| Compound | Case | Theory | Remark | Core-level Zr 3d5/2 binding-energy shift (relative to Zr bonded to 4 N in gaseous Zr(NMe2)4) [eV] |
|---|---|---|---|---|
| hydroxylated anatase TiO2(001) slab with 4.7 terminally bound OH per nm² of surface | Zr atom (in C8H26N4Zr; bonded to 4 N, and to 2 O of the surface) of reacted Zr(NMe2)4 (turned into C8H26N4Zr (with H2 from the slab, on O)), coverage 0.78 × 10¹⁴ cm⁻² | PBEsol ΔSCF on r2SCAN+rVV10 geometries | not checked against measurements; the real surface's full reconstruction is left out; other products may be lower; less sure for a transition metal in a compound | 1.27 |